First-principles data

compound & symmetry & theory & result \\
\hline
LiSbS₂ & R3̄ & r2SCAN & shear modulus 15.6 GPa; E 38.1 GPa; transverse contraction ratio 0.22; density ρ 3.60 g/cm3; B 22.2 GPa; universal anisotropy index A^U 0.48 \\
ScZr₃C₂ & P3̄m1 & r2SCAN & volume-specific absorption cross-section σ_abs/V of a small sphere in H₂O (400–700 nm) 15 μm²/μm³; volume-specific absorption cross-section σ_abs/V of a small sphere in H₂O (700–1350 nm) 9.0 μm²/μm³ \\
Ni₂Rh₂Zn & C2/m & r2SCAN & E_form -0.11 eV atom⁻¹ \\
YFe₂O₄ & P1̄ & r²SCAN+U & electron mass 9° off the [011] direction 34 m_e \\
Ti₄Pd₅Zn & P4/mmm & r2SCAN & average volume of titanium atoms by Bader partitioning 10.7 Å^3; average volume of palladium atoms by Bader partitioning 19.4 Å^3; average volume of zinc atoms by Bader partitioning 11.5 Å^3 \\
Yb2Si5N8 & Cc & r2SCAN & electron band mass 0.66 m_e \\
Hf₄CoN₂ & Cmcm & r2SCAN & average volume of hafnium atoms by Bader partitioning 13.9 Å^3; average volume of cobalt atoms by Bader partitioning 20.8 Å^3; average volume of nitrogen atoms by Bader partitioning 12.2 Å^3 \\
NaMgPdCl₆ & C2/c & r2SCAN & volume 23.6 Å^3/atom \\
LaAcCuO₄ & I4mm & HSE06 & calculated VBM–CBM gap 3.00 eV \\
Ca₂CuGe₃ & Fmmm & r2SCAN & elastic constant C44 32.3 GPa; elastic constant C55 62.6 GPa; elastic constant C66 32.1 GPa \\
ZnTe & P6₄22 & r²SCAN+rVV10 & avg. Bader charge (Zn) 0.60 e; avg. Bader charge (Te) -0.60 e \\
NaSr₂TeO₆ & P2₁/c & r2SCAN & DOS(EF) 0.36 per eV per atom \\